* tetragonal Bi1 Nb2 O8 Y1 (space group I-4): r²SCAN volume 12.9 Å³/atom
* orthorhombic Mo13 W3 (space group Amm2), V(Mo)⁰ defect (site 2 of 7), cell size N_atoms = 32: r²SCAN mean outward shift of the defect site's first shell of neighbours -0.014 Å, largest shift of a host atom 0.030 Å
* BaPb2Zr3O9 (space group C2): SevenNet-l3i5 (machine-learned potential) highest zone-centre vibration of the computed cell 747.2 cm⁻¹, energy of mixing from PbZrO3 and BaZrO3 in the Amm2 structure 3.422 meV/atom
* Y2Co2Zn (space group Immm): GGA-PBEsol formation energy -0.28 eV/atom
* Fe4Co2PtNi (space group P4/mmm): GGA-PBEsol lattice constant a 5.133 Å, lattice constant c 3.494 Å
* tetragonal Nb2 Ta1 W3 (space group P4/mmm), (110) slab, 9.1 Å thick: HSE03 density of states within about 0.2 eV of the Fermi level 0.694 states/eV per atom
* monoclinic Mo2 O9 Zn3 (space group P21/m), Te(Mo) defect (site 2 of 2), substituted fraction x = 1/4: PBE0-1/3 calculated widest gap near the Fermi level 5.417 eV, calculated gap between filled and empty levels 5.417 eV
* tetragonal Ir4 Nb5 Rh1 (space group P4/mmm), (101) slab, 5.6 Å thick: optB88-vdW density of states within about 0.2 eV of the Fermi level 0.981 states/eV per atom
* orthorhombic Cu1 Ir2 Sc3 (space group Cmmm): PET-OMat-S (machine-learned potential) (remark: without LO-TO splitting) highest zone-center phonon frequency 262 cm-1
* Sb4S2SeTe3 (space group Cm): HSE06+D3(BJ) calculated band gap 0.76 eV
* rhombohedral As1 Sn1 Te3 (space group R3m), sheet, layer count 2: vdW-DF2 work function 5.19 eV
* orthorhombic Ag3 Pt13 (space group Amm2), Zn(Ag) defect (next to 1 Ag and 11 Pt), substituted fraction x = 1/6: r²SCAN density of states within about 0.4 eV of the Fermi level 1.090 states/eV per atom